BiCuNiO4 (space group Imma, orthorhombic) was studied in r2SCAN+U, where its magnitude of the Ni spin magnetic moment with spin-orbit coupling equals 1.69 Bohr magnetons. Within r2SCAN meta-GGA, CaIrGe (space group P4/nmm, tetragonal) is found to have an Ir 5d orbital occupancy per atom of 8.2, an E_F-referenced center of mass of the occupied Ir 5d partial DOS of -3.20 eV, a Ge 4s orbital occupancy per atom of 1.5, an E_F-referenced center of mass of the occupied Ge 4s partial DOS of -9.35 eV, a Ge 4p orbital occupancy per atom of 3.3 and an E_F-referenced center of mass of the occupied Ge 4p partial DOS of -3.59 eV. Within r2SCAN meta-GGA, NiPt3B (space group C2/m, monoclinic) is found to have a net magnetization of 0.0 μ_B/atom. K4Cu3Cl10 (space group I4/mmm) was studied in r2SCAN meta-GGA, where its magnetization equals 0.026 T and its electron spin polarisation at ε_F equals -22 %. Within r2SCAN+rVV10, InCrS3 (space group Cmc21, orthorhombic) is found to have a magnitude of the Cr quadrupole coupling constant of 3.32 MHz and a highest ν_NQR(Cr) of 1.74 MHz. Mn4Pd5In (space group Pmmm, orthorhombic) was studied in r2SCAN meta-GGA, where its d_NN(Mn–Pd) equals 2.71 Å and its d_NN(Pd–In) equals 2.82 Å. Within r2SCAN+rVV10, C18H13NO (space group C2/c, monoclinic) is found to have a N 2p orbital occupancy per atom of 3.1 and a barycentre of the filled part of the N 2p band referenced to the valence band edge E_v of -6.02 eV. Within r2SCAN meta-GGA, Ca2NiCu3Sb4 (space group P-4m2, tetragonal) is found to have a DOS at the Fermi level (SOC included) of 0.38 per eV per atom. Within r2SCAN meta-GGA, Y10RuAg3 (space group P63/mmc, hexagonal) is found to have an Y 4d orbital occupancy per atom of 2.1, an E_F-referenced center of mass of the occupied Y 4d partial DOS of -1.25 eV, a Ru 4d orbital occupancy per atom of 7.6, an E_F-referenced center of mass of the occupied Ru 4d partial DOS of -2.30 eV, an Ag 4d orbital occupancy per atom of 9.7 and an E_F-referenced center of mass of the occupied Ag 4d partial DOS of -4.99 eV. Fe2NbIn (space group P4/mmm, tetragonal) was studied in r2SCAN meta-GGA, where its Fermi-level DOS projected onto Nb 4d orbitals (per eV per Nb atom) equals 0.67, its Fermi-level DOS projected onto Fe 3d orbitals (per eV per Fe atom) equals 0.48, its Fermi-level DOS projected onto In 5s orbitals (per eV per In atom) equals 0.018 and its Fermi-level DOS projected onto In 5p orbitals (per eV per In atom) equals 0.11. Within r2SCAN+rVV10, C10H8BiCl3N2 (space group P-1) is found to have a calculated smallest direct gap of 2.72 eV and a calculated electronic band gap E_g with SOC included of 2.64 eV. Within r2SCAN meta-GGA, CsNaTiO3 (space group Cmcm) is found to have a cesium electric field gradient (V_zz) of 12.2 ×10²¹ V/m², a Cs-site field-gradient asymmetry parameter of 0.10, a magnitude of the Cs quadrupole coupling constant of 1.01 MHz, a highest ν_NQR(Cs) of 0.217 MHz, a sodium electric field gradient (V_zz) of -1.05 ×10²¹ V/m² and a Na-site field-gradient asymmetry parameter of 0.65. TiNbAu4 (space group P4/mmm, tetragonal) was studied in r2SCAN meta-GGA, where its interband imaginary permittivity ε″ at 0.5 eV equals 62, its interband imaginary permittivity ε″ at 0.75 eV equals 42, its interband imaginary permittivity ε″ at 1 eV equals 25, its interband imaginary permittivity ε″ at 1.25 eV equals 20, its interband imaginary permittivity ε″ at 1.5 eV equals 15 and its interband imaginary permittivity ε″ at 2 eV equals 13. SrFeSi4O10 (space group P4/ncc, tetragonal) was studied in r2SCAN+U, where its mean Bader atomic volume of strontium equals 17.1 Å^3, its mean Bader atomic volume of iron equals 15.3 Å^3, its mean Bader atomic volume of silicon equals 2.7 Å^3 and its mean Bader atomic volume of oxygen equals 17.3 Å^3. Within r2SCAN meta-GGA, Yb4Ge3Si (space group Pmm2) is found to have a plasma frequency ω_p of 2.71 eV, a square root of the mean-square Fermi velocity of 2.65 ×10⁵ m/s, a bulk resistivity × electron mean free path of 19.1 ×10⁻¹⁶ Ω m², a lowest plasma frequency ω_p of 2.30 eV, a Drude plasma energy (maximum over directions) of 3.32 eV and a product of resistivity and electron mean free path along the most favourable axis of 13.3 ×10⁻¹⁶ Ω m². Zr5S4 (space group I4/m, tetragonal) was studied in r2SCAN meta-GGA, where its ε′(633 nm) equals -1.3 and its imaginary part of the dielectric function at 633 nm equals 13.